Task: estimate the r2SCAN with HSE06 band edges result for N at the O position in SnTiO4 (space group No. 8) (under growth conditions most conducive to the defect, on the 2a site at (0.79, 0, 0.45)).
Answer: formation energy with the Fermi level at midgap 2.80 eV

Q: What does r2SCAN meta-GGA give for the (0001) surface plane of AlB2-type MnB2 (top layer 2 B, then Mn)?
A: The workfunction is 6.4 eV.
As measured, MnB2 (P6/mmm) has a work function of 4.14 eV (thermionic emission).

Q: What does r2SCAN meta-GGA give for the (010) surface plane of BaBePO4F (space group No. 9) (top layer O, then O)?
A: The surface energy per unit area is 0.7 J m⁻².

Q: What does r2SCAN meta-GGA give for the (130) surface of Hf3ZnN (space group Cmcm) (ending in Zn over 3 Hf)?
A: The surface energy per unit area is 1.9 J m⁻².

Q: What does r2SCAN with HSE06 band edges give for N on S's site in GeSiS4 (space group I-4)?
A: The zero-phonon transition energy for electron capture by the q = 0 defect is 2.39 eV, the structural relaxation energy after a defect of charge 0 captures an electron is 0.66 eV, the mean energy of the phonons coupled to electron capture by a center of charge 0 is 52 meV, the lower bound on the HR factor for electron capture at charge 0 is 12.8, the classical barrier for electron capture by multiphonon emission at a center of charge 0 is 1.13 eV and the luminescence band maximum for radiative capture of an electron by the defect with charge 0 is 1.73 eV.

Task: estimate the r2SCAN with HSE06 band edges result for Mg on Na's site in Na3OCl (space group Pm-3m) (in the growth that favours it most) (remark: further charges may be stable).
Answer: formation energy with the Fermi level at midgap 0.56 eV

Task: estimate the r2SCAN+U+rVV10 result for the (110) surface plane of N2H8VOF4 (space group No. 33) (top layer H (out of NH2O), then NHO (out of NH2O) and HF).
Answer: local moment on the vanadium atoms nearest the surface 0.73 Bohr magnetons

Task: estimate the r2SCAN meta-GGA result for the (110) surface of Zr5Ge4 (space group P41212) (ending in half a plane of Zr over 2 Ge).
Answer: isotropic part of the surface stress tensor (positive for tension) 1.6 N/m

Task: estimate the r2SCAN meta-GGA result for the (10-10) surface of BaIr2In9 (space group P6/mmm) (ending in half a plane of BaIn over 2 In).
Answer: workfunction 3.3 eV

Task: estimate the HSE06 hybrid DFT result for the (010) surface of Mg3ZnO4 (space group Cmmm) (ending in Mg2O2 over MgZnO2, from the bulk band edges).
Answer: valence band maximum below the vacuum level 6.0 eV

Task: estimate the HSE06 hybrid DFT result for the (010) surface of Ag2FeSiS4 (space group Pc) (ending in S over AgFeS, from the bulk band edges).
Answer: conduction band minimum below the vacuum level 3.9 eV

Task: estimate the r2SCAN+rVV10 with HSE06 band edges result for antisite Se on the W sublattice in MoW2Se6 (space group No. 187).
Answer: zero-phonon line (ZPL) for hole capture at q = -1 0.93 eV, reorganization energy for hole capture by the q = -1 defect 0.03 eV, emission peak energy for radiative hole capture in charge state -1 0.89 eV and luminescence band width at room temperature for capture of a hole by the defect with charge -1 0.10 eV

Task: estimate the r2SCAN with HSE06 band edges result for Li on Mg's site in Ba4MgSi2N6 (space group Fddd) (in the growth that favours it most).
Answer: E_f(q = -1, EF = E_VBM) 1.76 eV

Q: What does r2SCAN+rVV10 give for a chemically disordered alloy of Cu2GeTe1.467S1.533 (space group No. 44)?
A: The average volume per atom is 22 Å^3/atom.

Q: What does r2SCAN+rVV10 give for the (101) surface plane of chalcopyrite GaAgSe2 (top layer Se, then Ga and, on the other side, top layer Ag, then Se)?
A: The average surface energy is 0.49 J m⁻² and the average tensile surface stress (τ11 + τ22)/2 is 0.1 N/m.

Task: estimate the r2SCAN meta-GGA result for a chemically disordered alloy of Cu2ZnGe0.75Sn0.25S4 (space group No. 121).
Answer: ΔH_mix 2.3 meV atom⁻¹, symmetric Margules parameter W 0.099 eV per shared site, ρ 4.46 g/cm³ and relative volume deviation from Vegard's law 0.0 %